DFT results

Compound; Space group; Method; B0 [GPa]
WTa3; Immm, #71; r2SCAN meta-GGA; 226